Q: What does harmonic transition-state theory on rev-vdW-DF2 give for CCHCHCCCHCC* dissociation into CCHCHCCCHC* and C* on Ir(211) (remark: this method missed its lab check on barriers)?
A: The log10 of the forward rate constant in s⁻¹ (200 °C) is -0.7, the log10 of the forward rate constant in s⁻¹ (300 °C) is 1.8, the log10 of the forward rate constant in s⁻¹ (400 °C) is 3.6 and the log10 of the backward rate constant in s⁻¹ (300 °C, per site at unit coverages) is 1.0.

Q: What does harmonic transition-state theory on r²SCAN+rVV10//rev-vdW-DF2 give for the reaction N2H4* → 2 NH2* on Ru(0001) precovered with 1.3 PhEt per nm² (1.59 nm² cell, PhEt: ethylbenzene) (remark: the same calculation in rev-vdW-DF2 missed its lab check on clean surfaces' barriers)?
A: The log10 of the forward rate constant in s⁻¹ (200 °C) is 9.7, the log10 of the forward rate constant in s⁻¹ (300 °C) is 10.3, the log10 of the forward rate constant in s⁻¹ (400 °C) is 10.8 and the log10 of the backward rate constant in s⁻¹ (300 °C, per site at unit coverages) is -6.3.

Task: estimate the harmonic transition-state theory on r²SCAN+rVV10//rev-vdW-DF2 result for splitting of RhCl(PF3)* into RhCl* and PF3* on the (111) face of rhodium with preadsorbed nitrogen at 6.0 × 10¹⁴ cm⁻² (1.01 nm² cell) (remark: the same calculation in rev-vdW-DF2 missed its lab check on clean surfaces' barriers; the layer has a lower arrangement that the search missed; the slab's lower magnetic state isn't used).
Answer: log10 of the forward rate constant in s⁻¹ (200 °C) 1.2, log10 of the forward rate constant in s⁻¹ (300 °C) 3.1 and log10 of the forward rate constant in s⁻¹ (400 °C) 4.5

Q: What does harmonic transition-state theory on optB88-vdW//rev-vdW-DF2 give for the elementary step *ZnCl → *Zn + *Cl on Mo(110) (remark: the same calculation in rev-vdW-DF2 missed its lab check on barriers)?
A: The log10 of the forward rate constant in s⁻¹ (200 °C) is 12.0, the log10 of the forward rate constant in s⁻¹ (300 °C) is 12.1, the log10 of the forward rate constant in s⁻¹ (400 °C) is 12.2 and the log10 of the backward rate constant in s⁻¹ (300 °C, per site at unit coverages) is 7.4.

Task: estimate the harmonic transition-state theory on optB88-vdW//rev-vdW-DF2 result for the reaction Al(EtCp)I* → Al(EtCp)* + I* on Al/Co-terminated CoAl(110) (remark: the same calculation in rev-vdW-DF2 missed its lab check on barriers; an earlier saddle may be higher).
Answer: log10 of the forward rate constant in s⁻¹ (200 °C) 6.6, log10 of the forward rate constant in s⁻¹ (300 °C) 7.5, log10 of the forward rate constant in s⁻¹ (400 °C) 8.2 and log10 of the backward rate constant in s⁻¹ (300 °C, per site at unit coverages) 2.0

Q: What does harmonic transition-state theory on r²SCAN+rVV10//rev-vdW-DF2 give for Al(N(CH3)2)3F(ad) → Al(N(CH3)2)3(ad) + F(ad) on RuAl(100) (Al-terminated) (remark: the same calculation in rev-vdW-DF2 missed its lab check on barriers)?
A: The log10 of the forward rate constant in s⁻¹ (200 °C) is 8.2, the log10 of the forward rate constant in s⁻¹ (300 °C) is 9.1, the log10 of the forward rate constant in s⁻¹ (400 °C) is 9.8 and the log10 of the backward rate constant in s⁻¹ (300 °C, per site at unit coverages) is 10.4.

Q: What does harmonic transition-state theory on rev-vdW-DF2 give for MoO2Cl(ads) → MoO2(ads) + Cl(ads) on Si-terminated Mo3Si(110) (remark: this method missed its lab check on barriers)?
A: The log10 of the forward rate constant in s⁻¹ (200 °C) is 9.1, the log10 of the forward rate constant in s⁻¹ (300 °C) is 9.8, the log10 of the forward rate constant in s⁻¹ (400 °C) is 10.2 and the log10 of the backward rate constant in s⁻¹ (300 °C, per site at unit coverages) is 9.0.

Q: What does harmonic transition-state theory on r²SCAN+rVV10//rev-vdW-DF2 give for bond cleavage in Mo(NH3)F3* yielding Mo(NH3)F2* and F* on the Mo/N-terminated (001) facet of β-phase Mo2N (remark: the same calculation in rev-vdW-DF2 missed its lab check on barriers)?
A: The log10 of the forward rate constant in s⁻¹ (200 °C) is 8.7, the log10 of the forward rate constant in s⁻¹ (300 °C) is 9.4, the log10 of the forward rate constant in s⁻¹ (400 °C) is 9.9 and the log10 of the backward rate constant in s⁻¹ (300 °C, per site at unit coverages) is 9.0.

Task: estimate the harmonic transition-state theory on RPBE//rev-vdW-DF2 result for the reaction TiF* → Ti* + F* on Si-terminated C54-TiSi2(111).
Answer: log10 of the forward rate constant in s⁻¹ (200 °C) 1.4, log10 of the forward rate constant in s⁻¹ (300 °C) 3.3, log10 of the forward rate constant in s⁻¹ (400 °C) 4.6 and log10 of the backward rate constant in s⁻¹ (300 °C, per site at unit coverages) 12.3

Task: estimate the harmonic transition-state theory on r²SCAN+rVV10//rev-vdW-DF2 result for the MoSi2(10-11) surface reaction CH3NCH2* → CH3NCH* + H* (hexagonal crystal structure, Si-terminated slab) (remark: the same calculation in rev-vdW-DF2 missed its lab check on barriers).
Answer: log10 of the forward rate constant in s⁻¹ (200 °C) 3.7, log10 of the forward rate constant in s⁻¹ (300 °C) 5.4, log10 of the forward rate constant in s⁻¹ (400 °C) 6.6, log10 of the backward rate constant in s⁻¹ (300 °C, per site at unit coverages) 3.4 and log10 of the reaction probability per collision from the gas (300 °C) 0.0

Q: What does harmonic transition-state theory on r²SCAN+rVV10//rev-vdW-DF2 give for NH3_ads + F_ads → NH2_ads + HF_ads over PtSi(011) with Si termination (cell axes b < a < c) (remark: the same calculation in rev-vdW-DF2 missed its lab check on barriers; the saddle is mainly another motion than the bond's breaking)?
A: The log10 of the forward rate constant in s⁻¹ (200 °C, per site at unit coverages) is -4.4, the log10 of the forward rate constant in s⁻¹ (300 °C, per site at unit coverages) is -1.4, the log10 of the forward rate constant in s⁻¹ (400 °C, per site at unit coverages) is 0.7 and the log10 of the backward rate constant in s⁻¹ (300 °C, per site at unit coverages) is 11.8.

Task: estimate the harmonic transition-state theory on RPBE//rev-vdW-DF2 result for the reaction AlClF2* → AlClF* + F* on Al/Ir-terminated IrAl(110).
Answer: log10 of the forward rate constant in s⁻¹ (200 °C) 5.8, log10 of the forward rate constant in s⁻¹ (300 °C) 7.1, log10 of the forward rate constant in s⁻¹ (400 °C) 8.0, log10 of the backward rate constant in s⁻¹ (300 °C, per site at unit coverages) 11.2 and log10 of the reaction probability per collision from the gas (300 °C) 0.0

Q: What does harmonic transition-state theory on r²SCAN+rVV10//rev-vdW-DF2 give for the reaction Al(CH3CH(CH2)CH3)3Cl* + NiCl* → Al(CH3CH(CH2)CH3)2Cl* + Ni(CH3CH(CH2)CH3)Cl* on Al/Ni-terminated NiAl(110) (remark: the same calculation in rev-vdW-DF2 missed its lab check on barriers; only an estimate, as no saddle converged)?
A: The log10 of the forward rate constant in s⁻¹ (200 °C, per site at unit coverages) is 10.8, the log10 of the forward rate constant in s⁻¹ (300 °C, per site at unit coverages) is 11.3, the log10 of the forward rate constant in s⁻¹ (400 °C, per site at unit coverages) is 11.6 and the log10 of the backward rate constant in s⁻¹ (300 °C, per site at unit coverages) is -0.3.

Q: What does harmonic transition-state theory on optB88-vdW//rev-vdW-DF2 give for the reaction Rh(CH3C(O)CC(CH3)O)(acac)* → Rh(acac)* + CH3C(O)CC(CH3)O* on Al/Rh-terminated RhAl(110) (acac: acetylacetonate) (remark: the same calculation in rev-vdW-DF2 missed its lab check on barriers; the barrier may be too low, as DFT didn't follow the whole path)?
A: The log10 of the forward rate constant in s⁻¹ (200 °C) is 7.7, the log10 of the forward rate constant in s⁻¹ (300 °C) is 8.7, the log10 of the forward rate constant in s⁻¹ (400 °C) is 9.5 and the log10 of the backward rate constant in s⁻¹ (300 °C, per site at unit coverages) is 5.5.